1. CsPbCO3H in P-6m2, at 1.5 GPa: DFT-r2SCAN relative volume change -3.215 %
2. Co₇Mo₆ in R3̄m, 1.5 GPa: DFT-PBEsol relative volume change -0.507 %
3. ZnNi₃Y₂Ge₄ in P4̄m2, 12 GPa: DFT-r2SCAN relative volume change -7.830 %
4. Sc4In3N7 in I4/mmm, at 3 GPa: DFT-r2SCAN relative volume change -1.438 %
5. ZrIn₂Cl₆ in P3̄1m, 1.5 GPa: r²SCAN+rVV10 relative volume change -8.951 %
6. Ta4Re in I4/m, at 10 GPa: DFT-r2SCAN relative volume change -3.886 %
7. CuLaSb₂O₇Cl in P4/mmm, 12 GPa: DFT-r2SCAN relative volume change -7.148 %
8. In₆P₄AsSb in P3m1, 1.5 GPa: DFT-r2SCAN relative volume change -2.327 %
9. Cu₉Mn₂Sb in P4/mmm, 1.5 GPa: DFT-PBEsol relative volume change -1.064 %
10. Al₂Ba₂O₅ in P4/mmm, 5 GPa: DFT-HSE06 relative volume change -3.237 %
11. Ta7Co6 in R-3m, at 6 GPa: DFT-r2SCAN relative volume change -2.312 %
12. C3H9Br2IS in C2/c, at 4 GPa: DFT-HSE06 relative volume change -28.62 %
13. Bi₂In₃Au₉Sb in R3, 2 GPa: DFT-r2SCAN relative volume change -2.458 %
14. ordered Ge₀.₈Sn₀.₂S₀.₂Te₀.₈ in R3̄m, 1 GPa: DFT-r2SCAN relative volume change -1.792 %
15. Ga₅Ni₂Pt₂Ru in P4mm, 2 GPa: DFT-r2SCAN relative volume change -1.032 %
16. Cr5Ir in P4/mmm, at 2 GPa: DFT-PBEsol relative volume change -0.704 %
17. Sn₂Cu₃Ag₃ in R3m, 4.5 GPa: DFT-r2SCAN relative volume change -3.849 %
18. CsCdCoH6 in P312, at 12 GPa: DFT-HSE06 relative volume change -20.83 %
19. BaAl2ZrO6 in R32, at 6 GPa: DFT-r2SCAN relative volume change -3.083 %
20. SnMnTl₄F₁₂ in R3̄m, 4 GPa: DFT-PBEsol relative volume change -11.89 %
21. Ga₃Se₂S in P3m1, 2 GPa: HSE06+D3 relative volume change -7.229 %
22. Bi₂AsSeCl in I4̄m2, 0.5 GPa: DFT-r2SCAN relative volume change -0.959 %
23. Ag₂S₃ in R3̄m, 2.5 GPa: r²SCAN+D3(BJ) relative volume change -2.441 %
24. Ba2BiTaO6 in R-3, at 2 GPa: DFT-HSE06 relative volume change -1.405 %
25. Pb₇SiC₄ in P3m1, 8 GPa: r²SCAN+rVV10 relative volume change -12.49 %
26. GaZn₃Y₄ in R3̄m, 3 GPa: DFT-r2SCAN relative volume change -4.034 %
27. Ga₂B₃N₃P₂ in I4̄m2, 9 GPa: DFT-PBEsol relative volume change -4.404 %
28. Al₅FeHf in P4/mmm, 10 GPa: DFT-r2SCAN relative volume change -6.761 %
29. C₁₆H₂Br₂F₁₀N₄ in P1̄, 2 GPa: HSE06+D3 (remark: doubtful: two programs disagree under rVV10) relative volume change -11.68 %
30. CrBaO₄ in I4₁/a, 5 GPa: DFT-HSE06 relative volume change -6.488 %
31. ordered Mg₀.₈Hg₀.₂Te in R3̄m, 4 GPa: DFT-r2SCAN relative volume change -6.598 %
32. Xe in P6₃/mmc, 2 GPa: HSE06+D3 relative volume change -32.06 %